1. orthorhombic RhPt3 (No. 47): HSEsol (remark: doubtful: it includes the strain energy of another functional's geometry) energy per atom referenced to the Pm-3m structure -13.12 meV atom⁻¹
2. D019 Ti3In: vdW-DF (remark: doubtful: it includes the strain energy of another functional's geometry) energy per atom referenced to the Pm-3m structure -11.90 meV atom⁻¹
3. tetragonal PtPd3 (No. 139): PET-OMAD-S (machine-learned potential) energy per atom referenced to the Pm-3m structure 4.15 meV atom⁻¹